First-principles data

* orthorhombic TaVIr2O8 (tantalum vanadium iridium oxide) in Immm, (001) in-plane biaxial strain of -1%: N12 (remark: doubtful) energy relative to the unstrained cell 4.972 meV/atom, mean in-plane stress, positive in tension -7.316 GPa